First-principles data

monoclinic FeO$_2$ (iron dioxide) in P2/c, no. 13, double counting: following, kelvin: 600 by PBEsol+DMFT at 600 K, paramagnetic => energy gap from paramagnetic DMFT 0.8 eV, largest PM-state long-lived site magnetic moment along one axis calculated with DMFT 4.5 Bohr magnetons, largest DMFT instantaneous local moment m$_{inst}$ along the spin quantisation axis 4.56 Bohr magnetons
hexagonal FeB$_3$O$_6$ in P6$_3$/m, no. 176, double counting: following, kelvin: 600 by PBEsol+DMFT at 600 K, paramagnetic => energy gap from paramagnetic DMFT 4.2 eV, largest PM-state long-lived site magnetic moment along one axis calculated with DMFT 4.7 Bohr magnetons, largest DMFT instantaneous local moment m$_{inst}$ along the spin quantisation axis 4.75 Bohr magnetons
Cr3Ni2Si in I41/a, double counting: fixed, kelvin: 600 by PBEsol+DMFT at 600 K with a fixed double counting, paramagnetic => energy gap from paramagnetic DMFT 0.0 eV, largest PM-state long-lived site magnetic moment along one axis calculated with DMFT 3.6 Bohr magnetons, largest DMFT instantaneous local moment m$_{inst}$ along the spin quantisation axis 3.81 Bohr magnetons
trigonal YCrBr in P$\bar{3}$m1, no. 164, double counting: following, kelvin: 600 by PBEsol+DMFT at 600 K, paramagnetic => energy gap from paramagnetic DMFT 0.0 eV, m*/m$_{band}$ (DMFT) 1.7, DMFT electronic specific heat coefficient per formula unit 8.4 mJ/(mol K²), largest PM-state long-lived site magnetic moment along one axis calculated with DMFT 0.8 Bohr magnetons, largest DMFT instantaneous local moment m$_{inst}$ along the spin quantisation axis 2.29 Bohr magnetons
hexagonal BaCo$_5$Ga$_6$ in P6/mmm, no. 191, double counting: fixed, kelvin: 600 by PBEsol+DMFT at 600 K with a fixed double counting, paramagnetic => energy gap from paramagnetic DMFT 0.0 eV, m*/m$_{band}$ (DMFT) 2.2, DMFT electronic specific heat coefficient per formula unit 88.8 mJ/(mol K²), largest PM-state long-lived site magnetic moment along one axis calculated with DMFT 0.9 Bohr magnetons, largest DMFT instantaneous local moment m$_{inst}$ along the spin quantisation axis 1.65 Bohr magnetons
YFe4P2 in P42/mnm, double counting: fixed, kelvin: 600 by PBEsol+DMFT at 600 K with a fixed double counting, paramagnetic => energy gap from paramagnetic DMFT 0.0 eV, m*/m$_{band}$ (DMFT) 2.5, DMFT electronic specific heat coefficient per formula unit 74.6 mJ/(mol K²), largest PM-state long-lived site magnetic moment along one axis calculated with DMFT 1.1 Bohr magnetons, largest DMFT instantaneous local moment m$_{inst}$ along the spin quantisation axis 2.08 Bohr magnetons
Fe3GeTe in P-6m2, double counting: fixed, kelvin: 600 by PBEsol+DMFT at 600 K with a fixed double counting, paramagnetic => energy gap from paramagnetic DMFT 0.0 eV, largest PM-state long-lived site magnetic moment along one axis calculated with DMFT 2.2 Bohr magnetons, largest DMFT instantaneous local moment m$_{inst}$ along the spin quantisation axis 2.53 Bohr magnetons